Simulation summary

We ran r²SCAN+rVV10 on Bi2SnS4 (C2/m) and found that its formation energy is -0.4 eV per atom.
We ran r²SCAN+U on CaNiO3 (P6_3mc) and found that its electrons per atom (filled shells, Ni 3d) is 8.0, its band centre from the valence band top (filled shells, Ni 3d) is -3.95 eV, its electrons per atom (filled shells, O 2p) is 5.0 and its band centre from the valence band top (filled shells, O 2p) is -2.69 eV.
When AuGeS (Pca2_1) is calculated with r2SCAN meta-GGA, the interband ε2 (0.5 eV) is 42, the interband ε2 (0.75 eV) is 23, the interband ε2 (1 eV) is 15, the interband ε2 (1.25 eV) is 13, the interband ε2 (1.5 eV) is 9.7 and the interband ε2 (2 eV) is 23.
We ran r2SCAN meta-GGA on monoclinic 6H-perovskite Ba3CaIr2O9 and found that its largest spin moment within a sphere is 0.34 μB and its best other order less best altermagnet is -11 meV per magnetic atom.
When Hf4Mn3Ru (P4/mmm) is calculated with r2SCAN meta-GGA, the theoretical band gap is 0.0 eV.
When RbBrCl6 (C2/m) is calculated with r²SCAN+rVV10, the mean Bader basin volume (Rb) is 26.8 Å³, the mean Bader basin volume (Br) is 27.2 Å³ and the mean Bader basin volume (Cl) is 30.6 Å³.
We ran r2SCAN meta-GGA on KGe(CO3)(PO4) (P2_1) and found that its formation energy is -2.0 eV per atom.
We ran r²SCAN shifted to the HSE06 gap on AgCoSe2 (R3m) and found that its theoretical onset above band gap is 0.85 eV, its onset of direct absorption at 10 per μm is 1.67 eV, its direct absorption at 589 nm is 36 per μm and its efficiency of an ideal solar cell 0.5 μm thick by direct absorption is 10.6 %.